{"formula": "(110)-oriented SrCa2Au3 surface", "sg": "P4/mmm", "case": "slab thickness = 5.1 Å", "xc": "HISS", "work function [eV]": 2.57}